Calculated properties

| Formula | Space group | Theory | Remark | Result | expt. |
|---|---|---|---|---|---|
| Al5P2As2Sb | Imm2 | SevenNet-l3i5+D3(BJ) (machine-learned potential) | - | G_VRH 30.75 GPa; Young's modulus (Voigt–Reuss–Hill average) 80.77 GPa; ν (Hill average) 0.314; Vickers hardness (empirical model) 4.643 GPa; speed of sound (longitudinal, polycrystalline) 5.766 km/s; polycrystalline transverse sound velocity 3.006 km/s | - |
| ordered MgSe0.75Te0.25 | Cm | SevenNet-0 (machine-learned potential) | - | G_VRH 15.32 GPa; Young's modulus (Voigt–Reuss–Hill average) 40.82 GPa | - |
| zinc blende HfC | - | SevenNet-l3i5 (machine-learned potential) | - | G_VRH 41.33 GPa; Young's modulus (Voigt–Reuss–Hill average) 113.9 GPa; elastic tensor component C11 192.1 GPa; elastic tensor component C12 137.8 GPa; elastic tensor component C44 54.77 GPa; ν (Hill average) 0.378 | HfC (Fm-3m): shear modulus = 193 GPa (300 K), Young's modulus = 400 GPa (293 K), Poisson's ratio = 0.18 (298 K) |
| ZrSiSe | P4/nmm | DFT-LDA | doubtful | G_VRH 89.97 GPa; Young's modulus (Voigt–Reuss–Hill average) 219.2 GPa; elastic tensor component C11 255.6 GPa; elastic tensor component C12 75.03 GPa; elastic tensor component C13 82.38 GPa; elastic tensor component C33 185.5 GPa | - |
| In2GaAl3N6 | Cm | PET-OMat-S (machine-learned potential) | - | G_VRH 88.58 GPa; Young's modulus (Voigt–Reuss–Hill average) 224.0 GPa; ν (Hill average) 0.265; Vickers hardness (empirical model) 13.38 GPa; speed of sound (longitudinal, polycrystalline) 7.325 km/s; polycrystalline transverse sound velocity 4.144 km/s | - |
| MnFe2Co8Ni | Cmm2 | MEAM (force field) | - | G_VRH 79.09 GPa; Young's modulus (Voigt–Reuss–Hill average) 209.4 GPa | - |
| MgCd2Ca2HgO6 | Cm | SevenNet-l3i5 (machine-learned potential) | - | G_VRH 23.58 GPa; Young's modulus (Voigt–Reuss–Hill average) 65.06 GPa; ν (Hill average) 0.380; speed of sound (longitudinal, polycrystalline) 4.709 km/s; polycrystalline transverse sound velocity 2.073 km/s; Debye temperature from elastic wave velocities 277.8 K | - |
| Hg2Cd4Se3Te3 | P3m1 | DFT (PBEsol) | doubtful | G_VRH 12.63 GPa; Young's modulus (Voigt–Reuss–Hill average) 34.70 GPa; elastic tensor component C11 62.44 GPa; elastic tensor component C12 41.42 GPa; elastic tensor component C13 32.33 GPa; elastic tensor component C33 74.98 GPa | - |